First-principles data

| crystal | case | method | remark | result |
|---|---|---|---|---|
| amorphous In-Ga-Zn-O (In:Ga:Zn = 2:1:3) | Zn atom (bonded to 4 O at 1.91 to 2.08 Å), quenched structure 6, no defects | r2SCAN meta-GGA | such values missed their lab check; a learned potential made the glass | ⁶⁷Zn quadrupolar coupling constant C_Q -12.6 MHz; quadrupolar asymmetry parameter η_Q 0.71 |
| Si-terminated hexagonal MoSi2(10-11) with one Mo atom 1.7 Å below the surface replaced by Ir | - | RPBE on rescaled rev-vdW-DF2 geometries | the same calculation in rev-vdW-DF2 missed its lab check on pure metals | Ir-for-Mo substitution energy vs. solid iridium and molybdenum 0.04 eV; E_seg (vs. equivalent site 4.6 Å deep, negative when this site is preferred) -0.54 eV |